Computed values

KZrSe2F (P21/m, monoclinic), (010) facet, 5.7 Å film by HISS -> electron affinity 3.7 eV
Sr5N2Se2 (C2/m, monoclinic), (110) facet, 9.2 Å film by HSEsol -> electron affinity 2.6 eV